First-principles data

According to r2SCAN+rVV10, a single Cu adatom on Cu(100) at an Cl coverage of 0.25 ML (remark: this method missed its lab check on metal adatoms; the added element's arrangement is assumed) has an adsorption energy relative to the free atom (negative = bound) of -3.355 eV.